## a-InGaZnO4, Zn atom (bonded to 4 O at 1.85 to 2.11 Å), sample 4, generated by quenching, no defect introduced
HSE06 on r2SCAN geometries results
remark: such values missed their lab check; a learned potential made the glass
⁶⁷Zn quadrupolar coupling constant C_Q: -32.9 MHz